Calculated properties

crystal, symmetry, case, method, DFT-r2SCAN adsorption energy of atomic hydrogen [eV], energy of adsorption of CO (r²SCAN meta-GGA) [eV], difference in adsorption energy (H minus CO) at the r2SCAN level [eV]
monoclinic Bi₃AuPd, Pm, "(001)-oriented surface, slab: large", DFT-r2SCAN, 0.25, -0.77, 1.02